DFT results

Calculations on Li2MnCoAs2 in P-4m2, no. 115 (under uniaxial strain of +1.6% in the [100] direction, other dimensions fixed) with PBE (remark: doubtful) yield an avg. NN distance r_NN of 2.496 angstrom, a smallest first-neighbour distance of lithium of 2.697 angstrom and a maximum first-shell bond length around lithium of 2.852 angstrom. Calculations on SnSi3 in R3m, no. 160 (using the GeSi3 cell parameters) with PBE yield an avg. NN distance r_NN of 2.341 angstrom and a mean distance d_avg of the 4 nearest atoms from the Sn site of 2.473 angstrom.